Calculated properties

compound; symmetry; system; functional; remark; result; lab value
CuNiCoNb; Pmmm; -; HSEsol; -; "electronic DOS in a window of about ±0.2 eV centered on the Fermi energy 0.823 states/eV per atom; average v_F 3.039 10⁵ m/s; polycrystalline shear modulus in the Voigt-Reuss-Hill approximation 45.41 GPa; polycrystalline Young's modulus (Hill) 127.8 GPa; Hill-averaged Poisson ratio 0.407; longitudinal wave velocity of the polycrystalline aggregate 5.516 km/s"; -
SnPbK2GeTe4; Cm; -; DFT (PBEsol); -; calculated E_g 0.77 eV; -
ZnCu2GeS2Se2; C2; -; MACE-MPA-0 (machine-learned potential); -; average volume per atom 20.8 Å³ per atom; -
Pd12W; Im-3; -; HSE06 hybrid DFT; -; calculated E_g 0.00 eV; -
NiMo8; I4/mmm; -; DFT (PBEsol); -; B_0 267 GPa; -
HfIn2MgO6; R-3; uniaxial strain ε = -1.5% along [1-100]; GLLB-SC; doubtful; orientationally averaged effective hole mass (harmonic average) 1.859 m0; -
α-HgS; -; -; optPBE-vdW; -; average electron effective mass 0.73 m0; HgS (zinc blende, F-43m): electron mass 0.05 m_e
ordered Hf0.5Zr0.5Se0.5S2.5; Pm; -; RPA@r2SCAN; -; formation energy per atom -1.44 eV per atom; -
PdCo2CrN; P4/mmm; -; DFT (PBEsol); -; formation energy per atom -0.14 eV per atom; -
Al4Ni2CoIr; I4mm; -; r2SCAN-L; -; electronic DOS in a window of about ±0.2 eV centered on the Fermi energy 0.539 states/eV per atom; -
Ta2Co3NiSi6; R3m; -; DFT (PBEsol); -; electronic DOS in a window of about ±0.4 eV centered on the Fermi energy 0.363 states/eV per atom; -
MoCr2Ge; Ama2; -3% biaxial strain in the (010) plane; r2SCAN meta-GGA; doubtful; E_strain 36.09 meV per atom; -
SnIrZrLi; F-43m; -; BLYP; -; "orientationally averaged effective hole mass (harmonic average) 0.683 m0; polycrystalline shear modulus in the Voigt-Reuss-Hill approximation 59.52 GPa; polycrystalline Young's modulus (Hill) 154.4 GPa; elastic stiffness coefficient c11 178.0 GPa; elastic stiffness coefficient c12 101.6 GPa"; -
CdPb4Te5; C2/m; 1.5 GPa; HSE06 hybrid DFT; -; calculated lowest direct bandgap 1.351 eV; -
ordered Hf0.5Zr0.5S0.25Se1.75; P3m1; -1.5% equibiaxial strain in (0001); PBEsol0; -; calculated lowest direct bandgap 2.468 eV; -
Co2NiAl; Fm-3m; -1.6% uniaxial strain along [111]; BEEF-vdW; -; total magnetic moment per atom 0.65 μB per atom; -